Computed values

* SrPbCr2O8 [I-4m2]: SCAN+rVV10 hole mass (harmonic mean over directions) 1.986 m_e
* Nb2Sn3S10 [C2/m], [010], [100] shear strain component = +3%: optB88-vdW (remark: doubtful) hole mass (harmonic mean over directions) 0.852 m_e
* SrCu2O2 [I41/amd], biaxially strained by +2% in the (100) plane: HLE16 hole mass (harmonic mean over directions) 1.403 m_e
* BaZnC2O6 [R-3m]: DFT-r2SCAN hole mass (harmonic mean over directions) 1.798 m_e
* CsRbCaFeH6 [P3m1]: DFT-PBEsol (remark: doubtful) hole mass (harmonic mean over directions) 3.966 m_e
* C16H30Si2 [P-1], pressure: 1 GPa: non-SCC DFTB+LJ (tight binding) (remark: doubtful) hole mass (harmonic mean over directions) 8.214 m_e
* SnSi5 [P2/c]: DFT-r2SCAN hole mass (harmonic mean over directions) 0.185 m_e
* InAl3Te4 [P63mc]: PBEsol+D3(BJ) hole mass (harmonic mean over directions) 0.270 m_e
* In3AlP3Sb [Pm]: mBJ hole mass (harmonic mean over directions) 0.225 m_e
* PbGe3O8 [C2/m], uniaxial [010] strain of -1.6%: DFT-r2SCAN hole mass (harmonic mean over directions) 1.451 m_e, energy relative to the unstrained cell 3.158 meV/atom, uniaxial stress, positive in tension -5.963 GPa
* BeZn2Se2Te [P3m1], biaxially strained by +0.75% in the (10-10) plane: GLLB-SC hole mass (harmonic mean over directions) 0.329 m_e
* PbCdS2 [P3m1], pressure: 2 GPa: GLLB-SC (remark: doubtful) hole mass (harmonic mean over directions) 0.723 m_e
* GeIn2S4 [C2/m]: DFT-PBEsol hole mass (harmonic mean over directions) 0.345 m_e
* orthorhombic potassium niobate, pressure: 2.5 GPa: AM05 (remark: doubtful) hole mass (harmonic mean over directions) 1.591 m_e
* SnH3Cl [Cmc21]: rVV10 (remark: doubtful) hole mass (harmonic mean over directions) 1.466 m_e
* NaGaCl3Br [Cm], uniaxial [010] strain of -1.2%: DFT-r2SCAN (remark: doubtful) hole mass (harmonic mean over directions) 2.048 m_e